BEEF-vdW on rev-vdW-DF2 geometries predicts that an ordered monolayer of the carboxylic acid C7HF5O2 (R-COOH → RCOO* + ½ H2, R = pentafluorophenyl) on clean Rh(111) (4.02 molecules per nm², 2 per cell) (remark: this kind of calculation missed its lab check; such changes were mostly too negative) has a change in work function after coating (Δφ) of 0.32 eV. r2SCAN+rVV10 predicts that a gain peak (mostly the O-H stretch of hydrogen-bonded OH bonded to Si; the lower in wavenumber of 2 such) in the infrared difference spectrum (after less before, reacting groups only, field normal to the surface, 20 cm-1 line width) of the step O-MoCl4* + H2O → O-MoCl3(OH)* + HCl (earlier: MoCl5 binds at O-H and loses Cl as HCl) on hydroxylated (101) face of α-cristobalite SiO₂ with 4.9 OH nm⁻² present as single silanols (1.6 nm² cell) (remark: such values missed their lab check in r2SCAN+rVV10; the product may have lower forms) has a harmonic frequency of 3582 1/cm. DFT-r2SCAN gives interstitial-type O defect near the boundary of non-crystalline HfO₂ on non-crystalline InGaZn₄O₇ (0.5 Å into the amorphous InGaZn4O7 from interface 1, bonded to 2 O at charge +2, bonded to 2 Hf + 1 Zn at charge -2) (remark: one site in one model; a metastable level in HSE06; the glass itself may hold the carrier; its depth differs with its charge; the same calculation in HSE06 missed its lab check) a Fermi level above the amorphous InGaZn₄O₇ VBM at which charge states +2 and +1 have equal formation energy of 0.52 eV. rev-vdW-DF2 predicts that the band of the Hf-N stretch of N bonded to two C and Hf (mixed with the rock of CH3 bonded to N; the higher in wavenumber of 2 such; one mode per cell) at the reacting site after the step Hf(NMe2)4 → Hf(NMe2)3* + NMe2* on Ru(0001)-(2×2)-O (hcp hollow, 1/4 ML) (1.0 nm² cell) (remark: not checked against measurements; the product may have lower forms) has an I_IR per cell (E ⊥ surface) of 0.1 km/mol. DFT-r2SCAN predicts that a Ga atom (bonded to 4 O and 1 H; to 4 O without the defect; 2.11 Å from the defect) at interstitial H (charge -1; as H on metal; nearest metals Ga at 1.6 Å, Ga at 2.1 Å, In at 2.9 Å, Ga at 3.0 Å and Ga at 3.0 Å) in amorphous InGaO_x (In/Ga = 1/5) (remark: such values missed their lab check; a learned potential made the glass; usually not the lowest form at this charge) has a ⁷¹Ga quadrupole coupling C_Q (eQV_zz/h) of -12.5 MHz and an asymmetry parameter η of the electric field gradient tensor of 0.72. PBE0-D3(BJ)/SMD//B3LYP-D4 gives the aqueous cleavage of the Ga-O bond of Ga(OH)2(H2O)-OSi(OH)3 (a cluster model of a silicate of Ga) by H2O2 (keeping its O-O bond) (3 further explicit waters, etchant at 1 mol/L, a path on which the metal first binds the new group) (remark: this method missed its lab check; includes the metal's uptake of water; the metal may hold too few waters; forms with a further bridge, which can be much lower, were left out) a reactant-complex free energy at 25 °C, referenced to the free reactants of -17.2 kJ mol⁻¹, a G(TS1) − G(separated reactants) for Ga–O formation at 25 °C of 7.8 kJ mol⁻¹, a free energy of intermediate 1 (bond not yet cleaved, new ligand other than water bound to the metal) at 25 °C with respect to the separated reactants of 3.3 kJ mol⁻¹, a free energy at 25 °C of the second activated complex (2 hydrogen transfers) relative to the sum of the individual reactant free energies of 4.8 kJ mol⁻¹, a ΔG of the second intermediate vs. separated reactants (bond intact, new ligand other than H2O on the metal, 25 °C) of -9.2 kJ mol⁻¹ and a G(TS3, 2 H transfers) − ΣG(isolated reactants) at 25 °C of 17.5 kJ mol⁻¹. rev-vdW-DF2 gives the band of the Hf-N stretch of N bonded to two C and Hf (mixed with the rock of CH3 bonded to N; symmetric N-C stretch of CH3 bonded to N; 2 modes per cell) at the reacting site after the step O-H* + Hf(NMe2)4 → O-Hf(NMe2)3* + HNMe2 on (2×1)-reconstructed Ge(100) surface with each dimer capped by one OH and one H and all OH on the same side of the row (1.3 nm² cell) (remark: the product may have lower forms) a mean length of the bonds involved in the stretch of 2.058 angstrom. r2SCAN ΔSCF predicts that the metal atom (of those within 4 Å) whose 1s level changes most at interstitial H (charge +1) in amorphous Ga2O3 (remark: not checked against measurements; a learned potential made the glass; some sites include a lasting rearrangement of the glass) has a 1σ scatter in ΔE_B(Ga 2p) over 31 sites where the atom is Ga of 0.31 eV. transition-state theory on r2SCAN+rVV10 predicts that the reaction O-H* + O-Zr(NMe2)3* → (O)2Zr(NMe2)2* + HNMe2 (later ligand exchange; following O-H* + Zr(NMe2)4 → O-Zr(NMe2)3* + HNMe2; the grafted Zr is bonded to two O and one OH of the surface) on hydroxylated m-HfO₂(001) (7.6 bridging OH nm⁻²) (1.06 nm² cell) (remark: this method missed its lab check on barriers) has a log₁₀ k at 100 °C (barrier crossing, k in s⁻¹) of 7.0, a log₁₀ k at 200 °C (barrier crossing, k in s⁻¹) of 8.1, a log₁₀ k at 300 °C (barrier crossing, k in s⁻¹) of 8.8 and a log₁₀ k at 400 °C (barrier crossing, k in s⁻¹) of 9.3. HSE06-D3(BJ)//r2SCAN+rVV10 predicts that the etch step *GeF + HCl(g) → *GeF-Cl + H (on 1 O) (HCl splitting its H-Cl bond) on fluorinated (110) surface of rutile GeO₂, with terminal and bridging F at 5.6 and 5.6 nm⁻² respectively (1.07 nm² cell) (remark: sensitive to the slab's thickness) has a calculated HOMO–LUMO gap of the thin slab before the step, including surface states of 4.05 eV, a highest occupied level of the slab relative to the vacuum level before reaction of -10.79 eV and a vacuum-referenced lowest unoccupied eigenvalue of the slab prior to the step of -6.74 eV. PBEsol on HSE06 geometries gives the Zn_Al–Mg_Al complex in alpha-Al₂O₃ (charge 0, spin 1, about C1 symmetry, nucleus: Mg with 6 O at 1.93 to 2.07 Å, part of the defect, 1.99 Å from the atom with the most spin) a ²⁵Mg NQCC of -3.54 MHz and a Voronoi spin population of the atom of -0.002 electrons. DFT-HSE06 predicts that a Si vacancy near the interface of nitrided SiO2 on Si0.75Ge0.25(110) strained to Si (2.7 Å into the Si0.75Ge0.25 from interface 1, at a site bonded to 2 Ge + 2 Si) (remark: one site in one model; shallow levels aren't counted; a nearby site is lower; a lower state of another sort isn't counted; the defect moves or rebonds away from this site; includes a wider rearrangement of the stack; its rebonding leaves an atom further out short of a bond) has a stable charge state at the VBM of Si₀.₇₅Ge₀.₂₅ of 1 e and a charge state with the lowest formation energy for E_F at the CBM of Si₀.₇₅Ge₀.₂₅ of -1 e. PBEsol on HSE06 geometries predicts that the Sc_Al–B_Al complex in wurtzite AlN (charge -1, spin 1/2, about C1 symmetry, nucleus: Sc with 5 N at 2.08 to 2.86 Å, part of the defect and with the most spin) has a Voronoi spin population of the atom of 0.273 electrons. PBEsol on r2SCAN geometries gives the Agᵢ defect in NbN in P6̄m2 (remark: not checked against measurements; a lower, disordered structure isn't counted) a heat of solution of Ag from bulk silver of 13.33 eV. RPBE on r2SCAN+rVV10 geometries gives a shorted Zn₀.₆₇Mg₀.₃₃O thin-film capacitor (wurtzite structure, (0001) orientation) with MoN(0001) electrodes terminated by molybdenum (8 cation planes thick, ordered alloy with zigzag chains of the rarer cation, NiAs-type MoN strained to fit the film, single domain) (remark: not checked against measurements; an interface reacted; carriers spilled into the film in r2SCAN+rVV10, so barriers and fields reflect a pinned band edge, not the interface) an internal electric field along the film normal (positive along the polarization) of -2.2 MV/cm. TASK on r2SCAN+rVV10 geometries gives a shorted capacitor of polar (Pca21) Hf0.5Zr0.5O2 (001) between Ti-ended TiN(111) electrodes (8 cation planes thick, ordered alloy, rock-salt TiN strained to fit the film, abrupt single-domain model, polarization counted from cubic fluorite, with 1/2 O removed and 1/2 N added for each outermost cation at its top interface, at the top electrode) (remark: the same calculation in r2SCAN+rVV10 missed its lab check; includes any change in the interface's bonding) a Δφ_Bn on switching P from pointing toward the electrode to pointing away from it of 0.60 eV.